HSE06 ΔSCF on r2SCAN+rVV10 geometries predicts that a C atom (in C3H9O3Si; bonded to 3 H and O) of the adsorbed product of the step O-SiMe3* + O3 → O-SiMe2(OOOMe)* (earlier: SiMe3(NMe2) binds at O-H and loses NMe2 as HNMe2) on (101) face of alpha-cristobalite SiO2 carrying 4.9 hydroxyls per square nanometre as single silanols (surface coverage 0.61 nm⁻²) (remark: not checked against measurements; the product may have lower forms) has a XPS chemical shift of C 1s with respect to C bonded to 3 H and one Si in gaseous (dimethylamino)trimethylsilane of 2.85 eV.